Computed values

crystal, functional, remark, segregation energy from the same defect in bulk RuAl (negative if bound) [eV]
diffusion of the pair of substitutional P and a vacancy on Ru sites along the Σ9 (221)[1-10] symmetric tilt grain boundary in CsCl-type RuAl, PBEsol, "not checked against measurements; the defect's lowest form includes an antisite, and might come apart", -2.73